Calculated properties

When ordered Ba0.8Ca0.2Te (I4/mmm) is calculated with r²SCAN, the mean atomic volume is 42.0 Å³/atom.

We ran LDA on Cu2MgGeTe4 (I-42m) and found that its mean atomic volume is 27.2 Å³/atom.

When Al2BAs3 (I-4m2) (P = 2 GPa) is calculated with GGA-PBEsol, the mean atomic volume is 19.2 Å³/atom.

When SnPb2Ba3S6 (C2) is calculated with MACE-MPA-0 (machine-learned potential), the mean atomic volume is 30.8 Å³/atom.